{"formula": "amorphous SiO2 with 4.1 OH per nm²", "case": "reaction [C4H7O2]* + Hf(NMe2)4 → NMe2* + [C4H7O2]Hf(NMe2)3 (Hf(NMe2)4 = tetrakis(dimethylamido)hafnium) at a full inhibitor layer of butanoic acid (bound by nPrCOOH + OH* → C4H7O2* + H2O; 3.4 per nm²), 1.45 nm² cell", "xc": "r²SCAN+rVV10", "remark": "not checked against measurements; an unconfirmed saddle; one patch of a glass that a learned potential made; the slab has a lower form", "transition-state energy relative to the separated reactants [eV]": 0.60, "activation barrier relative to the adsorbed state [eV]": 1.44}